First-principles data

We ran rev-vdW-DF2 on an ultrathin sheet of 2H graphite (C) (2-layer slab) and found that its average nearest-neighbor distance ⟨d_NN⟩ is 1.423 Å, its out-of-plane distance between the outermost atoms is 3.345 Å and its average interlayer spacing is 3.344 Å.

When the (100) facet of IrPdGe (P4/nmm, tetragonal) (film thickness 3.8 Å) is calculated with DFT (PBEsol), the average nearest-neighbor distance ⟨d_NN⟩ is 2.502 Å, the film thickness (nucleus to nucleus) is 2.098 Å and the shortest nearest-neighbor distance is 2.498 Å.

We ran DFT (PBEsol) on the (11-20) facet of CrMo3C2N2 (P-3m1, trigonal) (film thickness 4.2 Å) and found that its average nearest-neighbor distance ⟨d_NN⟩ is 2.010 Å, its film thickness (nucleus to nucleus) is 2.652 Å and its shortest nearest-neighbor distance is 1.947 Å.

When the (001) facet of Ta2VSi6 (C222, orthorhombic) (film thickness 13.0 Å) is calculated with DFT (PBEsol), the average nearest-neighbor distance ⟨d_NN⟩ is 2.522 Å, the film thickness (nucleus to nucleus) is 10.84 Å and the shortest nearest-neighbor distance is 2.488 Å.

We ran DFT (PBE) on the (001) facet of Ti3Te4 (C2/m, monoclinic) (film thickness 6.2 Å) and found that its average nearest-neighbor distance ⟨d_NN⟩ is 2.643 Å, its film thickness (nucleus to nucleus) is 5.278 Å and its shortest nearest-neighbor distance is 2.573 Å.

When the (110) facet of GeSe2 (I-42d, tetragonal) (film thickness 10.7 Å) is calculated with DFT (PBE), the average nearest-neighbor distance ⟨d_NN⟩ is 2.336 Å, the film thickness (nucleus to nucleus) is 10.79 Å and the shortest nearest-neighbor distance is 2.178 Å.

We ran DFT (PBEsol) on the (110) facet of MgZrRuGa (F-43m, cubic) (film thickness 6.8 Å) and found that its average nearest-neighbor distance ⟨d_NN⟩ is 2.702 Å, its film thickness (nucleus to nucleus) is 4.785 Å and its shortest nearest-neighbor distance is 2.584 Å.

When the (100) surface of PdNiGeSi (Pmn21) (5.0 Å film) is calculated with DFT (PBE), the average nearest-neighbor distance ⟨d_NN⟩ is 2.343 Å, the film thickness (nucleus to nucleus) is 3.338 Å and the shortest nearest-neighbor distance is 2.258 Å.

We ran DFT (PBEsol) on the (010) facet of B19′ NiTi (film thickness 7.9 Å) and found that its average nearest-neighbor distance ⟨d_NN⟩ is 2.428 Å, its film thickness (nucleus to nucleus) is 5.827 Å and its shortest nearest-neighbor distance is 2.426 Å.

We ran DFT (PBEsol) on a (0001)-oriented film of Zr (about 13 Å thick, with scandium in place of the outermost zirconium) and found that its average nearest-neighbor distance ⟨d_NN⟩ is 3.091 Å, its out-of-plane distance between the outermost atoms is 10.06 Å and its nearest-neighbour distance from a substitution site to the rest of the slab is 3.075 Å.

We ran DFT (PBEsol) on the (100) facet of TiNbO4 (I-4m2, tetragonal) (film thickness 3.9 Å) and found that its average nearest-neighbor distance ⟨d_NN⟩ is 1.866 Å, its film thickness (nucleus to nucleus) is 2.312 Å and its shortest nearest-neighbor distance is 1.781 Å.

We ran DFT (PBE) on an ultrathin sheet of ZrTiTe2Se2 and found that its average nearest-neighbor distance ⟨d_NN⟩ is 2.683 Å, its out-of-plane distance between the outermost atoms is 3.756 Å, its unit cell dimension a is 3.720 Å, its unit-cell edge length b is 6.547 Å, its mean nearest-neighbour (NN) distance of selenium for a coordination number of 3 is 2.623 Å and its mean nearest-neighbour (NN) distance of tellurium for a coordination number of 3 is 2.867 Å.

We ran DFT (PBEsol) on the (100) surface of SnGeO4 (P-421m) (6.9 Å film) and found that its average nearest-neighbor distance ⟨d_NN⟩ is 1.890 Å, its film thickness (nucleus to nucleus) is 6.698 Å and its shortest nearest-neighbor distance is 1.807 Å.

When the (11-20) facet of ordered HgS0.5Se0.5 (P3m1, trigonal) (film thickness 6.4 Å) is calculated with DFT (PBEsol), the average nearest-neighbor distance ⟨d_NN⟩ is 2.518 Å, the film thickness (nucleus to nucleus) is 4.659 Å and the shortest nearest-neighbor distance is 2.448 Å.

We ran DFT (PBEsol) on the (10-10) surface of wurtzite CdTe (P63mc) (4.0 Å film) and found that its average nearest-neighbor distance ⟨d_NN⟩ is 2.755 Å, its film thickness (nucleus to nucleus) is 2.091 Å and its shortest nearest-neighbor distance is 2.755 Å.

When the (10-11) facet of CaMg2Sb2 (P-3m1, trigonal) (film thickness 14.2 Å) is calculated with DFT (r2SCAN), the average nearest-neighbor distance ⟨d_NN⟩ is 2.874 Å, the film thickness (nucleus to nucleus) is 13.92 Å and the shortest nearest-neighbor distance is 2.741 Å.

When the (10-10) facet of delta′-NbN (film thickness 7.8 Å) is calculated with DFT (PBE), the average nearest-neighbor distance ⟨d_NN⟩ is 2.156 Å, the film thickness (nucleus to nucleus) is 6.448 Å and the shortest nearest-neighbor distance is 2.127 Å.

When the (11-20) facet of BaGa4Sn (P3m1, trigonal) (film thickness 7.1 Å) is calculated with DFT (PBEsol), the average nearest-neighbor distance ⟨d_NN⟩ is 2.795 Å, the film thickness (nucleus to nucleus) is 5.250 Å and the shortest nearest-neighbor distance is 2.596 Å.

We ran DFT (r2SCAN) on the (10-11) facet of alpha-MoB2 (P6/mmm, hexagonal) (film thickness 4.1 Å) and found that its average nearest-neighbor distance ⟨d_NN⟩ is 1.842 Å, its film thickness (nucleus to nucleus) is 2.582 Å and its shortest nearest-neighbor distance is 1.657 Å.

We ran DFT (PBEsol) on the (110) facet of ordered Hf0.5Zr0.5O2 (I4_1/a, tetragonal) (film thickness 7.1 Å) and found that its average nearest-neighbor distance ⟨d_NN⟩ is 2.008 Å, its film thickness (nucleus to nucleus) is 5.663 Å and its shortest nearest-neighbor distance is 1.990 Å.

When the (11-20) facet of ordered AlSb0.5P0.5 (R3m, rhombohedral) (film thickness 6.2 Å) is calculated with DFT (PBEsol), the average nearest-neighbor distance ⟨d_NN⟩ is 2.425 Å, the film thickness (nucleus to nucleus) is 4.912 Å and the shortest nearest-neighbor distance is 2.323 Å.

When an ultrathin sheet of Bi2Sb4Te9 (Cm, monoclinic) (2-layer slab) is calculated with r²SCAN+D3(BJ), the average nearest-neighbor distance ⟨d_NN⟩ is 3.035 Å, the out-of-plane distance between the outermost atoms is 17.91 Å and the average interlayer spacing is 10.44 Å.

When the (100) surface of HfCoNiSi2 (P4/nmm) (7.4 Å film) is calculated with DFT (r2SCAN), the average nearest-neighbor distance ⟨d_NN⟩ is 2.310 Å, the film thickness (nucleus to nucleus) is 6.021 Å and the shortest nearest-neighbor distance is 2.171 Å.

We ran DFT (PBEsol) on the (11-20) facet of MgAu2PbSn2 (R3m, rhombohedral) (film thickness 6.9 Å) and found that its average nearest-neighbor distance ⟨d_NN⟩ is 2.761 Å, its film thickness (nucleus to nucleus) is 5.167 Å and its shortest nearest-neighbor distance is 2.673 Å.